At the hybrid DFT (HSE06) level, near-interfacial oxygen vacancy in the GeO2/Ge(001) system (d = 0.8 Å into Ge from interface 2, 2 bonded Ge neighbours) (remark: one site in one model; one charge is only metastable; not converged with the cell's size; this method missed its lab check) shows a transition level above valence band of amorphous GeO2 (-1/-2) of 4.12 eV and a transition level below conduction band of amorphous GeO2 (-1/-2) of 1.06 eV.